Calculated properties

| Compound | Symmetry | System | measured | Functional | Remark | Result |
|---|---|---|---|---|---|---|
| φ-AgIn2 | I4/mcm, No. 140 | - | - | DFT (LDA) | doubtful: it includes the strain energy of another functional's geometry | heat of formation -0.04 eV per atom |
| zirconium tungsten oxide ZrWO4 | Pc, No. 7 | - | - | PET-MAD-S 1.6 (machine-learned potential) | - | arithmetic mean of the Voigt and Reuss shear moduli 81.66 GPa; aggregate Young's modulus Y (VRH) 216.7 GPa; highest zone-center phonon frequency of the computed cell 670.8 cm⁻¹; Poisson's ratio from the Hill-averaged bulk and shear moduli 0.327; polycrystalline P-wave velocity 6.118 km s⁻¹; aggregate shear-wave velocity VS 3.101 km s⁻¹ |
| sodium lithium cadmium oxide NaLiCdO2 | C2/m, No. 12 | biaxial ε∥ = +0.75%, (001) plane | - | DFT (PBEsol) | - | lowest optical-branch frequency at the BZ center (negative for an imaginary mode) 47.66 cm⁻¹ |
| hafnium(IV) nitride | C2/m, No. 12 | - | - | DFT (LDA) | - | heat of formation -1.98 eV per atom |
| PdCu4Sn | F-43m | - | - | PET-OMAD-S (machine-learned potential) | - | bulk elastic modulus 131 GPa |
| α-rhombohedral boron | - | at 5 gigapascals | B (phase not stated) at ambient pressure: bulk modulus = 178 GPa | DFT (r2SCAN) | - | bulk elastic modulus 234 GPa |
| purple gold (AuAl2) | - | biaxial ε∥ = +2.4%, (001) plane | - | SevenNet-l3i5 (machine-learned potential) | without LO-TO splitting | maximum zone-center phonon frequency (no LO-TO splitting) 250 cm⁻¹ |
| intermetallic Nb5VAl2 | I4/mmm, No. 139 | - | - | r²SCAN+rVV10 | - | heat of formation -0.16 eV per atom |
| InAl2P2As | I-4m2, No. 119 | - | - | HSEsol | - | calculated lowest direct bandgap 2.420 eV |
| cesium gallium selenide CsGaSe2 | C2/c, No. 15 | - | - | DFT (PBEsol) | - | V/N 33.3 Å3/atom |
| strontium calcium nitride SrCa2N2 | P-3m1, No. 164 | - | - | DFT (PBEsol) | - | single-crystal elastic constant C13 52.67 GPa; single-crystal elastic constant C33 74.31 GPa; single-crystal elastic constant C44 49.41 GPa; Poisson's ratio from the Hill-averaged bulk and shear moduli 0.308; polycrystalline P-wave velocity 5.520 km s⁻¹; aggregate shear-wave velocity VS 2.906 km s⁻¹ |
| Ba2Ga2Al2Se5S3 | P1 | - | - | r²SCAN+D4 | - | me* 0.36 m_e |